InAlN2 in P3m1, trigonal, uniaxial strain ε = +1% along [0001]
functional: DFT-PBE
ΔE vs. the undeformed cell: 1.085 meV/atom
applied uniaxial stress (σ > 0 for tension): 2.766 GPa

WTi4C5 in R-3m, rhombohedral, (0001) in-plane biaxial strain of -2.25%, no out-of-plane cell relaxation
functional: PET-OMat-S (machine-learned potential)
ΔE vs. the undeformed cell: 21.74 meV/atom
⟨σ_∥⟩ (tension positive): -15.91 GPa

BaZnF4 in Cmc2_1, orthorhombic, uniaxial strain ε = -0.5% along [100]
functional: CHGNet 0.3.0 (machine-learned potential)
ΔE vs. the undeformed cell: 0.089 meV/atom
applied uniaxial stress (σ > 0 for tension): -0.346 GPa

CdZn4Se5 in I-4m2, -2.4% biaxial strain in the (001) plane
functional: Stillinger-Weber (force field)
ΔE vs. the undeformed cell: 8.340 meV/atom
⟨σ_∥⟩ (tension positive): -2.316 GPa

GeSi2O6 in C222, orthorhombic, under biaxial strain of -1.6% in the (010) plane
functional: rigid-ion Morse (force field)
ΔE vs. the undeformed cell: 4.405 meV/atom
⟨σ_∥⟩ (tension positive): -2.980 GPa

HfTi2Nb2N5 in R-3m, rhombohedral, +2.4% axial strain along [11-20] at fixed cross-section
functional: PET-MAD-S 1.6 (machine-learned potential)
ΔE vs. the undeformed cell: 6.895 meV/atom
applied uniaxial stress (σ > 0 for tension): 8.564 GPa

In7PAs3Sb3 in Imm2, -3% biaxial strain in the (001) plane
functional: DFT-PBE
ΔE vs. the undeformed cell: 11.93 meV/atom
⟨σ_∥⟩ (tension positive): -2.061 GPa

cubic BaTiO3 in Pm-3m, cubic, shear strain of +2.4% between the [001] and [110] directions
functional: DFT-PBE
ΔE vs. the undeformed cell: 2.766 meV/atom
shearing stress: 2.848 GPa

Sn5Si7 in P3m1, trigonal, (10-10) in-plane biaxial strain of +1.6%, no out-of-plane cell relaxation
functional: GFN1-xTB (tight binding)
ΔE vs. the undeformed cell: 5.603 meV/atom
⟨σ_∥⟩ (tension positive): 2.042 GPa

W2SSe3, free-standing 2D crystal, uniaxially strained in-plane by +1.6%, normal to a shortest lattice vector
functional: Stillinger-Weber (force field)
ΔE vs. the undeformed cell: 3.000 meV/atom
2D uniaxial stress σ (positive in tension): 1.950 N/m

perovskite-type YRh3B in Pm-3m, +3% biaxial strain in the (110) plane
functional: SevenNet-l3i5 (machine-learned potential)
ΔE vs. the undeformed cell: 17.90 meV/atom
⟨σ_∥⟩ (tension positive): 6.439 GPa

Ge2Sc2Te5 in P-3m1, trigonal, +1.5% axial strain along [0001] at fixed cross-section
functional: rev-vdW-DF2
ΔE vs. the undeformed cell: 0.878 meV/atom
applied uniaxial stress (σ > 0 for tension): 0.688 GPa